Simulation summary

Task: estimate the DFT-HSE06 result for Mg2Pd2Sn [Immm].
Answer: density of electronic states g(E) within roughly 0.2 eV on either side of the Fermi level 0.306 states/eV per atom

Q: What does HSEsol give for bcc barium (-1.5% biaxial strain in the (001) plane)?
A: The density of electronic states g(E) within roughly 0.2 eV on either side of the Fermi level is 1.057 states/eV per atom, the Fermi velocity averaged over the Fermi surface is 4.416 10⁵ m/s, the strain-induced change in total energy is 0.868 meV/atom and the average in-plane stress (tensile positive) is -0.159 GPa.

Task: estimate the TM result for MgHf3C (magnesium hafnium carbide) [Pm-3m, #221].
Answer: density of electronic states g(E) within roughly 0.2 eV on either side of the Fermi level 0.423 states/eV per atom

Task: estimate the DFT-r2SCAN result for Ta5Rh [P4/mmm] (-2% biaxial strain in the (001) plane).
Answer: density of electronic states g(E) within roughly 0.2 eV on either side of the Fermi level 0.742 states/eV per atom and average in-plane stress (tensile positive) -6.069 GPa